First-principles data

Formula; Symmetry; System; Functional; Remark; Result
V2Au; Fmmm; -; GGA-PBEsol; -; "density of states within about 0.4 eV of the Fermi level 0.869 states/eV per atom; shear modulus (Hill average) 61.83 GPa; Young's modulus (Hill average) 168.4 GPa; Poisson's ratio (Hill average) 0.362; longitudinal speed of sound in a polycrystal 4.973 km/s; transverse speed of sound in a polycrystal 2.313 km/s"
La₃Rh₂In₃; P-1; neutral missing rhodium atom (v_Rh), 32-atom simulation cell; HSE06; -; density of states within about 0.4 eV of the Fermi level 0.478 states/eV per atom
CaNb₃O₆; Immm; vanadium atom occupying a niobium lattice site (6-fold site), 1-in-12 replacement; GGA-PBEsol; doubtful: the cells may be in different spin or electronic states, so their differences needn't come from the stated change; density of states within about 0.4 eV of the Fermi level 0.332 states/eV per atom
Ti₂TaAlC₂; P-3m1; silicon atom occupying a carbon lattice site (Si_C) (next to 3 Ta and 3 Ti), 1-in-16 replacement; r²SCAN; -; density of states within about 0.4 eV of the Fermi level 0.327 states/eV per atom
WIr₂In; P4/mmm; aluminum atom occupying an indium lattice site (Al_In), 1-in-8 replacement; r²SCAN+SOC; -; density of states within about 0.4 eV of the Fermi level 0.466 states/eV per atom
Cu₂ZnGeS₂Te₂; Fmm2; silicon atom occupying a germanium lattice site (Si_Ge), 1-in-4 replacement; GGA-PBEsol; -; density of states within about 0.4 eV of the Fermi level 0.150 states/eV per atom
Ca₂FeIrO₆; C2/m; indium atom occupying an iridium lattice site (In_Ir), 1-in-4 replacement; GGA-PBEsol; not the ground state; "density of states within about 0.4 eV of the Fermi level 0.554 states/eV per atom; spin polarisation near the Fermi level -35.45 %; net spin moment of the cell 11.98 μB; largest spin moment on one atom 2.110 μB"
Fe₃CoNi₁₂; P4/mmm; -; TM; -; "density of states within about 0.4 eV of the Fermi level 0.914 states/eV per atom; spin polarisation near the Fermi level -66.57 %; largest spin moment on one atom 2.940 μB"